Crystal; Symmetry; System; Theory; Strain normal to the (0001) plane [%]
Zn3Al2S5Se; R3; ε_biax = +1% in the (0001) plane; HSE06; -0.522